Task: estimate the DFT-PBEsol result for Ni2MnHg (Fm-3m) (on the lattice of Ni2MnIn).
Answer: average nearest-neighbour interatomic distance 2.580 Å and ⟨d⟩ from the Hg site to its 8 NNs 2.580 Å

Task: estimate the DFT (r2SCAN) result for Pb2SeTe (P4mm, #99) (+1% uniaxial strain along [001], other dimensions held).
Answer: average nearest-neighbour interatomic distance 3.026 Å, shortest bond length from Te to its first coordination sphere 3.144 Å and largest Te–ligand distance in the first coordination shell 3.376 Å

Q: What does PBE+D3(BJ) give for ice VIII (water) (+1.8% shear strain between [110] and [001])?
A: The average nearest-neighbour interatomic distance is 0.991 Å, the shortest bond length from H to its first coordination sphere is 0.990 Å and the largest H–ligand distance in the first coordination shell is 0.992 Å.

Task: estimate the DFT-PBE result for Mg3PAs (Cmme, #67) (-3% biaxial strain in the (100) plane, other dimensions held).
Answer: average nearest-neighbour interatomic distance 2.573 Å, shortest bond length from As to its first coordination sphere 2.604 Å and largest As–ligand distance in the first coordination shell 2.646 Å

Q: What does DFT-PBE give for AgCo (R-3m, #166) (on the lattice of RhCo)?
A: The average nearest-neighbour interatomic distance is 2.610 Å and the ⟨d⟩ from the Ag site to its 12 NNs is 2.626 Å.

Q: What does DFT-PBEsol give for IrAgCu2 (Pmm2, #25) (on the lattice of CoAgCu2)?
A: The average nearest-neighbour interatomic distance is 2.560 Å and the ⟨d⟩ from the Ir site to its 12 NNs is 2.601 Å.

Task: estimate the DFT-PBE result for Sn2InTaO6 (P4/mmm, #123) (on the lattice of Pb2InTaO6).
Answer: average nearest-neighbour interatomic distance 2.172 Å and ⟨d⟩ from the Sn site to its 12 NNs 2.943 Å

Task: estimate the DFT (r2SCAN) result for InPbSi (P63/mmc) (on the lattice of LiPbSi).
Answer: average nearest-neighbour interatomic distance 2.903 Å and ⟨d⟩ from the In site to its 14 NNs 3.193 Å

Q: What does DFT-PBEsol give for Pd4BC (I422, #97) (on the lattice of Ni4BC)?
A: The average nearest-neighbour interatomic distance is 2.091 Å and the ⟨d⟩ from the Pd site to its 4 NNs is 2.091 Å.

Q: What does DFT-PBE give for PdFe (P4/mmm, #123) (on the lattice of NiFe)?
A: The average nearest-neighbour interatomic distance is 2.510 Å and the ⟨d⟩ from the Pd site to its 12 NNs is 2.518 Å.

Task: estimate the DFT-PBE result for Lu3GaO6 (R3, #146) (on the lattice of In3GaO6).
Answer: average nearest-neighbour interatomic distance 2.079 Å and ⟨d⟩ from the Lu site to its 6 NNs 2.218 Å

Q: What does DFT-PBE give for tetragonal sodium niobate (P4/mbm, #127) (+2% biaxial strain in the (110) plane, other dimensions held)?
A: The average nearest-neighbour interatomic distance is 2.129 Å, the shortest bond length from Na to its first coordination sphere is 2.618 Å and the largest Na–ligand distance in the first coordination shell is 3.080 Å.

Q: What does DFT-PBE give for an atomically thin sheet of Ta2CTe2?
A: The average nearest-neighbour interatomic distance is 2.495 Å, the vertical distance between the top and bottom atoms is 6.274 Å, the lattice parameter a is 3.428 Å and the ⟨d⟩ from the Te site to its 3 NNs is 2.835 Å.

Q: What does DFT-PBEsol give for Ni2AuPb (Fm-3m, #225) (on the lattice of Ni2AuSn)?
A: The average nearest-neighbour interatomic distance is 2.647 Å and the ⟨d⟩ from the Pb site to its 8 NNs is 2.647 Å.

Q: What does DFT-PBEsol give for Mg4GeSiO8 (F-43m, #216) (on the lattice of Mg4PbSiO8)?
A: The average nearest-neighbour interatomic distance is 1.866 Å and the ⟨d⟩ from the Ge site to its 4 NNs is 1.820 Å.

Q: What does rev-vdW-DF2 give for T-phase bismuth ferrite (+1.6% biaxial strain in the (001) plane, other dimensions held)?
A: The average nearest-neighbour interatomic distance is 2.004 Å, the shortest bond length from Fe to its first coordination sphere is 1.846 Å and the largest Fe–ligand distance in the first coordination shell is 1.996 Å.

Q: What does DFT-PBEsol give for CdPtF6 (R-3, #148) (on the lattice of NiPtF6)?
A: The average nearest-neighbour interatomic distance is 1.954 Å and the ⟨d⟩ from the Cd site to its 6 NNs is 2.185 Å.

Q: What does rVV10 give for ScBN2 (P-6m2, #187) (on the lattice of AlBN2)?
A: The average nearest-neighbour interatomic distance is 1.664 Å and the ⟨d⟩ from the Sc site to its 3 NNs is 1.664 Å.

Task: estimate the DFT (r2SCAN) result for Ta6C5 (C2/m, #12) (on the lattice of Mo6C5).
Answer: average nearest-neighbour interatomic distance 2.139 Å and ⟨d⟩ from the Ta site to its 5 NNs 2.178 Å

Q: What does DFT-PBE give for SnSiO4 (Cmmm, #65) (on the lattice of GeSiO4)?
A: The average nearest-neighbour interatomic distance is 1.770 Å and the ⟨d⟩ from the Sn site to its 6 NNs is 1.968 Å.

Q: What does DFT (LDA) give for MnGeO4 (Cmmm) (on the lattice of MnSnO4)?
A: The average nearest-neighbour interatomic distance is 1.944 Å and the ⟨d⟩ from the Ge site to its 6 NNs is 1.971 Å.

Task: estimate the DFT-PBEsol result for LaTaO2Se2 (R-3m, #166) (on the lattice of LaTaO2S2).
Answer: average nearest-neighbour interatomic distance 2.386 Å and ⟨d⟩ from the Se site to its 7 NNs 2.862 Å

Task: estimate the DFT-PBEsol result for Cd2SiMoO7 (Cm, #8) (-3% uniaxial strain along [010], other dimensions held).
Answer: average nearest-neighbour interatomic distance 1.787 Å, shortest bond length from Mo to its first coordination sphere 1.769 Å and largest Mo–ligand distance in the first coordination shell 1.828 Å

Task: estimate the DFT-PBEsol result for GeZrSi2O8 (I-4m2) (on the lattice of HfZrSi2O8).
Answer: average nearest-neighbour interatomic distance 1.728 Å and ⟨d⟩ from the Ge site to its 8 NNs 2.150 Å

Q: What does DFT-PBEsol give for ZrSi2N4 (Pm) (on the lattice of GeSi2N4)?
A: The average nearest-neighbour interatomic distance is 1.777 Å and the ⟨d⟩ from the Zr site to its 4 NNs is 2.032 Å.

Task: estimate the PBE+D3(BJ) result for demicheleite-(Br) (bismuth sulfobromide) (+2.25% uniaxial strain along [010], other dimensions held).
Answer: average nearest-neighbour interatomic distance 2.765 Å, shortest bond length from Bi to its first coordination sphere 2.622 Å and largest Bi–ligand distance in the first coordination shell 3.050 Å

Q: What does DFT-PBE give for ZrPtSi (Pnma, #62) (on the lattice of TiPtSi)?
A: The average nearest-neighbour interatomic distance is 2.510 Å and the ⟨d⟩ from the Zr site to its 15 NNs is 2.967 Å.

Q: What does DFT-PBE give for TiSiC2 (P3m1, #156) (+3.6% biaxial strain in the (0001) plane, other dimensions held)?
A: The average nearest-neighbour interatomic distance is 1.979 Å, the shortest bond length from Si to its first coordination sphere is 1.916 Å and the largest Si–ligand distance in the first coordination shell is 2.009 Å.

Task: estimate the DFT (r2SCAN) result for a sheet of SnO (+3% uniaxial strain along a shortest lattice vector, other dimensions held).
Answer: average nearest-neighbour interatomic distance 2.231 Å, vertical distance between the top and bottom atoms 2.318 Å, shortest bond length from O to its first coordination sphere 2.231 Å and largest O–ligand distance in the first coordination shell 2.250 Å

Q: What does DFT (r2SCAN) give for strontium aluminum tantalate (P4/mmm, #123) (on the lattice of Sr2ScTaO6)?
A: The average nearest-neighbour interatomic distance is 2.148 Å and the ⟨d⟩ from the Al site to its 6 NNs is 2.042 Å.

Q: What does DFT-PBE give for molybdenum mononitride (P-6m2, #187) (on the lattice of NbN)?
A: The average nearest-neighbour interatomic distance is 2.235 Å and the ⟨d⟩ from the Mo site to its 6 NNs is 2.235 Å.

Task: estimate the DFT-PBEsol result for CoCu3Sn4 (P3m1, #156) (on the lattice of CoCu3In4).
Answer: average nearest-neighbour interatomic distance 2.645 Å and ⟨d⟩ from the Sn site to its 12 NNs 3.072 Å